Computed values

Crystal	Space group	Method	K$_0$ [GPa]
CdZn4STe4	I-4	Stillinger-Weber (force field)	68